ωB97X-D3(BJ) gives gas-phase silyl group transfer between Al(CH3)3 and SiHCl3 producing Al(SiCl3)(CH3)2 and CH4 a Al-Si distance (new bond in the first product) of 2.44 Å, a Al-Si Mayer bond order (new bond in the first product) of 0.79, a Hirshfeld charge on the Al in the first product of 0.52 e, a H-C distance (new bond in the second product) of 1.10 Å and a H-C Mayer bond order (new bond in the second product) of 1.00.

ωB97X-D3(BJ) predicts that gas-phase silyl group transfer between Al(CH3)2Cl and SiHCl3 producing Al(SiCl3)(CH3)2 and HCl has a Al-Si distance (new bond in the first product) of 2.44 Å, a Al-Si Mayer bond order (new bond in the first product) of 0.79, a Hirshfeld charge on the Al in the first product of 0.52 e, a H-Cl distance (new bond in the second product) of 1.28 Å and a H-Cl Mayer bond order (new bond in the second product) of 0.99.

ωB97X-D3(BJ) gives the gas-phase silylation Al(CH3CH(CH3)O)(CH3)2 + SiH4 → Al(SiH3)(CH3)2 + CH3CH(CH3)OH a Al-Si distance (new bond in the first product) of 2.45 Å, a Al-Si Mayer bond order (new bond in the first product) of 0.90, a Hirshfeld charge on the Al in the first product of 0.51 e, a H-O distance (new bond in the second product) of 0.96 Å and a H-O Mayer bond order (new bond in the second product) of 0.98.